Simulation summary

With PBEsol (partly with r²SCAN force constants) + T-matrix and Boltzmann transport, we obtain for an arsenic-on-oxygen substitution (As_O) in alpha-Al₂O₃ (space group R3̄c) (neutral charge state, 1 unpaired electron, defect concentration 1 × 10²⁰ cm⁻³) (remark: the same calculation in r2SCAN missed its lab check; leaves out scattering by the defect's spin or reorientation) a mean phonon-defect scattering rate from the mass change alone (2 THz) of 0.45 ns⁻¹, a mean phonon-defect scattering rate from the mass change alone (3 THz) of 3.2 ns⁻¹, a mean phonon-defect scattering rate from the mass change alone (4 THz) of 19 ns⁻¹, a mean phonon-defect scattering rate from the mass change alone (6 THz) of 120 ns⁻¹, a mean phonon-defect scattering rate from the mass change alone (8 THz) of 63 ns⁻¹ and a mean phonon-defect scattering rate from the mass change alone (12 THz) of 31 ns⁻¹. Calculations on a gold-on-gallium substitution (Au_Ga) in As1 Ga1 (defect conc. 1E20/cm³, zero charge, 2 unpaired e⁻) with PBEsol (partly with r²SCAN force constants) + T-matrix and Boltzmann transport (remark: the same calculation in r2SCAN missed its lab check; leaves out scattering by the defect's spin or reorientation; rough, as its electronic state depends on the k-points) yield a mean phonon-defect scattering rate from the mass change alone (0.5 THz) of 0.051 ns⁻¹, a mean phonon-defect scattering rate from the mass change alone (1 THz) of 1.6 ns⁻¹, a mean phonon-defect scattering rate from the mass change alone (1.5 THz) of 54 ns⁻¹, a mean phonon-defect scattering rate from the mass change alone (2 THz) of 39 ns⁻¹, a mean phonon-defect scattering rate from the mass change alone (3 THz) of 23 ns⁻¹ and a mean phonon-defect scattering rate from the mass change alone (4 THz) of 14 ns⁻¹. With PBEsol (partly with r²SCAN force constants) + T-matrix and Boltzmann transport, we obtain for an antimony-on-selenium substitution (Sb_Se) in Se1 Zn1 (N_defect = 1e20 cm^-3, charge state -1, free-carrier scattering omitted) (remark: the same calculation in r2SCAN missed its lab check on dopants that give free carriers; the change in the bonds probably reaches beyond the atoms calculated) a mean phonon-defect scattering rate from the mass change alone (0.5 THz) of 0.0087 ns⁻¹, a mean phonon-defect scattering rate from the mass change alone (1 THz) of 0.21 ns⁻¹, a mean phonon-defect scattering rate from the mass change alone (1.5 THz) of 2.8 ns⁻¹, a mean phonon-defect scattering rate from the mass change alone (2 THz) of 5.8 ns⁻¹ and a mean phonon-defect scattering rate from the mass change alone (3 THz) of 2.1 ns⁻¹. Calculations on a sulfur-on-oxygen substitution (S_O) in Ga1 In1 O4 Zn1 (space group R3m) (ordered configuration, O site (1 Ga, 3 Zn neighbors), charge state q = 0, n_def = 1 × 10²⁰ cm⁻³) with PBEsol (partly with r²SCAN force constants) + T-matrix and Boltzmann transport (remark: the same calculation in r2SCAN missed its lab check; the real, disordered material conducts heat much less well) yield a mean phonon-defect scattering rate from the mass change alone (1.5 THz) of 0.031 ns⁻¹. With PBEsol (partly with r²SCAN force constants) + T-matrix and Boltzmann transport, we obtain for a rhenium-on-carbon substitution (Re_C) in β-SiC (Q = +1 e, N_unpaired = 2, off-site relaxation of Re, free-carrier scattering omitted, N_defect = 1 x 10^20 cm^-3) (remark: the same calculation in r2SCAN missed its lab check on dopants that give free carriers; leaves out scattering by the defect's spin or reorientation; from a small supercell, whose images affect the defect strongly) a mean phonon-defect scattering rate from the mass change alone (2 THz) of 5.0 ns⁻¹, a mean phonon-defect scattering rate from the mass change alone (3 THz) of 76 ns⁻¹, a mean phonon-defect scattering rate from the mass change alone (4 THz) of 800 ns⁻¹, a mean phonon-defect scattering rate from the mass change alone (6 THz) of 110 ns⁻¹, a mean phonon-defect scattering rate from the mass change alone (8 THz) of 66 ns⁻¹ and a mean phonon-defect scattering rate from the mass change alone (12 THz) of 94 ns⁻¹.